Simulation summary

crystal; symmetry; system; method; result
ThTlTe2Br; P21/m; (001) surface, 9.1 Å film; r²SCAN+SOC; ionization potential 6.0 eV
MnSi2; -; (001) film, about 15 Å thick, with Au for the outermost Si; HSEsol; "density of states within about 0.2 eV of the Fermi level 0.296 states/eV per atom; spin polarisation near the Fermi level 2.63 %; largest spin moment on one atom 3.325 μB"